HSEsol run on Zr3HfN2 (010) [Amm2], 3.8 Å thick layer (remark: doubtful: it includes the strain energy of another functional's geometry) finished: surface energy per unit area = 2.4 J/m2
PBEsol run on HfNb4N5 [I4/m], (100) surface, 7.0 Å film finished: surface energy per unit area = 2.0 J/m2
PET-OMAD-S (machine-learned potential) run on RhIr4Mo5 (110) [P4/mmm], 3.9 Å thick layer finished: surface energy per unit area = 3.0 J/m2
r²SCAN+SOC run on TiWSi [Pnma], (001) surface, 8.0 Å film finished: surface energy per unit area = 2.7 J/m2
LDA run on HfNi2Si2 [P4/nmm], (100) surface, 7.4 Å film (remark: doubtful: it includes the strain energy of another functional's geometry) finished: surface energy per unit area = 2.4 J/m2
PET-OMAD-S (machine-learned potential) run on Mg3Y4Bi [R-3m], (11-20) surface, 5.3 Å film finished: surface energy per unit area = 0.9 J/m2
HISS run on W5V2 (001) [C2/m], 6.9 Å thick layer (remark: doubtful: it includes the strain energy of another functional's geometry) finished: surface energy per unit area = 4.4 J/m2
MACE-MPA-0 (machine-learned potential) run on CuCaSb (11-20) [P63/mmc], 8.8 Å thick layer finished: surface energy per unit area = 0.8 J/m2
PET-OMat-S (machine-learned potential) run on InCu2Mn (110) [Fm-3m], 8.6 Å thick layer finished: surface energy per unit area = 1.1 J/m2
r2SCAN run on Ga4InP5 (11-20) [R3m], 7.8 Å thick layer (remark: doubtful: it includes the strain energy of another functional's geometry) finished: surface energy per unit area = 0.8 J/m2
PBEsol run on In5Ag (010) [Cmmm], 6.5 Å thick layer finished: surface energy per unit area = 0.5 J/m2
AM05 run on Sc3CP (110) [Cmcm], 6.6 Å thick layer (remark: doubtful: it includes the strain energy of another functional's geometry) finished: surface energy per unit area = 1.9 J/m2